Calculated properties

1. MgTiCu₄In₂ (P4/mmm, no. 123): DFT (r2SCAN) states at the Fermi level 0.20 per eV per atom
2. Ca₂MgNi₉ (R-3m, no. 166): DFT (r2SCAN) states at the Fermi level 0.71 per eV per atom
3. ThOs₂B₂ (Fddd, no. 70): DFT (r2SCAN) states at the Fermi level 0.27 per eV per atom
4. Sr₃Pd₈Pt (R-3m, no. 166): DFT (r2SCAN) states at the Fermi level 0.73 per eV per atom
5. Mg3AgIn (Pm-3m): DFT (r2SCAN) states at the Fermi level 0.29 per eV per atom
6. Co3Ni3Si2 (R3m): DFT (r2SCAN) states at the Fermi level 0.87 per eV per atom
7. PuVCl₆ (C2/m, no. 12): r²SCAN+U+rVV10 states at the Fermi level 0.54 per eV per atom
8. Mg2CuAl (P4mm): DFT (r2SCAN) states at the Fermi level 0.33 per eV per atom
9. NbV2Co9 (P4/mmm): DFT (r2SCAN) states at the Fermi level 0.57 per eV per atom
10. ZrAu₅Zn₄ (P4/mmm, no. 123): DFT (r2SCAN) states at the Fermi level 0.30 per eV per atom
11. Dy₂Cr₂C₃ (C2/m, no. 12): DFT (r2SCAN) states at the Fermi level 0.41 per eV per atom
12. EuIn2P2 (P63/mmc): r²SCAN+rVV10 states at the Fermi level 0.034 per eV per atom
13. Ba₂Ag₃In₂ (Cmcm, no. 63): DFT (r2SCAN) states at the Fermi level 0.49 per eV per atom
14. BaIn₂Sn (P2₁/m, no. 11): DFT (r2SCAN) states at the Fermi level 0.36 per eV per atom
15. Ag₂Au₆In (C2/m, no. 12): DFT (r2SCAN) states at the Fermi level 0.27 per eV per atom
16. SrCa3Zn (Cm): DFT (r2SCAN) states at the Fermi level 0.71 per eV per atom